{"formula": "low-density amorphous structure of InGaZnO4 at 5.24 grams per cubic centimetre", "case": "H atom (neighbours Ga at 1.57 Å (which has 3 O); nearest O at 2.72 and 2.80 Å) at an O vacancy holding one H (charge -1; as H on metal; the missing O was bonded to 2 Ga and 2 Zn; nearest metals Ga at 1.8 Å, Zn at 2.5 Å, Ga at 2.9 Å, In at 3.3 Å and Zn at 3.5 Å)", "xc": "LAK on r2SCAN geometries", "remark": "such values missed their lab check, which had only other elements; a learned potential made the glass; it may ionize in a larger cell; metals trap two of the electrons, and in HSE06 such forms are almost never as stable as charge +1; includes a lasting rearrangement of the glass", "quadrupole coupling C_Q of ²H [MHz]": 0.077, "field-gradient asymmetry η": 0.03}